We ran r2SCAN+rVV10 on a Cl atom (bonded to 3 Zn of the surface) of the adsorbed product of the step MoO2Cl* → MoO2* + Cl* (earlier: MoO2Cl2 dissociates at its bond to Cl) on clean wurtzite ZnO(101̄0) (surface coverage 0.75 nm⁻²) (remark: the product may have lower forms) and found that its length of the shortest bond from chlorine to surface zinc is 2.33 angstrom, its d_max(Cl–Zn_surf) is 2.62 angstrom and its z − z(top heavy atom of the adsorbate-free surface) is 0.5 angstrom.